Computed values

With transition-state theory on rev-vdW-DF2//r2SCAN+rVV10, we obtain for the etch step (*Ge)2(*SiH)Ge(OH) + H2O(g) + H2O(g) → (*Ge)(*SiH)Ge(OH)2 + *GeH + H2O(g) (H2O breaking the Ge-Ge back bond, with a second H2O as the proton's relay) on H-terminated Si0.5Ge0.5(100)-(2×1) with one H per dimer atom (cell area 1.22 nm²) (remark: r2SCAN+rVV10 missed its lab check on barriers; one random arrangement of the alloy) a log10 of the rate constant in s⁻¹ for reaction from the adsorbed state at 25 °C of -15.2, a log10 of the rate constant in s⁻¹ for reaction from the adsorbed state at 250 °C of -4.0 and a log10 of the rate constant in s⁻¹ for reaction from the adsorbed state at 600 °C of 2.0.